formula	case	theory	remark	binding energy E$_{b}$ of the gallium 2p3/2 level with respect to the vacuum level of the surface without adsorbates (calibrated to one measured line) [eV]
hydroxyl-covered β-Ga$_{2}$O$_{3}$(010) slab with 5.8 terminal and 5.8 bridging OH per nm² of surface	surface Ga atom (bonded to 3 O, and to N of the adsorbate; 1.6 Å below the adsorbate-free surface's top heavy atom) beside the adsorbed product of the step OH* + N2H4 → NHNH2* + H2O, coverage 0.73 per nm²	HSE06 ΔSCF on r²SCAN+rVV10 geometries	its lab check passed, but had no case like this; its calibration, in a metal, may not carry over; the product may have lower forms	1122.50